DFT-PBE gives Na2MnZnSb2 [P-4m2] (+3% biaxial strain in the (001) plane) an ε⊥ (normal to the (001) plane) of -2.100 %. DFT-PBEsol predicts that Fe9PtPd2 [P4/mmm] (biaxially strained by +0.5% in the (001) plane) has an ε⊥ (normal to the (001) plane) of -0.897 %.